First-principles data

Task: estimate the r²SCAN result for orthorhombic barium silicide (space group Pnma, #62) (under biaxial strain of -0.75% in the (010) plane).
Answer: longest distance from Si to its first shell of neighbours 2.412 Å and strain normal to the (010) plane 0.501 %

Task: estimate the r²SCAN result for ordered ScNbFeSi0.5Ge1.5 (space group Cm, #8) (under biaxial strain of +0.75% in the (100) plane).
Answer: longest distance from Si to its first shell of neighbours 2.778 Å and strain normal to the (100) plane -0.563 %

Task: estimate the r²SCAN result for BaSiO3 (space group P212121) (-2.4% biaxial strain in the (100) plane).
Answer: longest distance from Si to its first shell of neighbours 1.671 Å and strain normal to the (100) plane 1.521 %

Task: estimate the r²SCAN result for Ca3SiO (space group Imma, #74) (under biaxial strain of -3% in the (010) plane).
Answer: longest distance from Si to its first shell of neighbours 3.436 Å and strain normal to the (010) plane 1.329 %

Task: estimate the r²SCAN result for Ti4MoSi3 (space group Cmmm) (at 2 GPa).
Answer: longest distance from Si to its first shell of neighbours 3.021 Å and change in volume -1.202 %

Task: estimate the HSE06 result for CuAg3Hg2Si2S8 (space group P1) (at 1.5 GPa).
Answer: longest distance from Si to its first shell of neighbours 2.143 Å and change in volume -2.297 %

Q: What does r²SCAN give for α-strontium metasilicate (under biaxial strain of -1.5% in the (010) plane)?
A: The longest distance from Si to its first shell of neighbours is 1.671 Å and the strain normal to the (010) plane is 1.486 %.

Task: estimate the HSE06 result for Ba2SiO4 (space group P21/m) (-2.4% biaxial strain in the (100) plane).
Answer: longest distance from Si to its first shell of neighbours 1.639 Å and strain normal to the (100) plane 2.236 %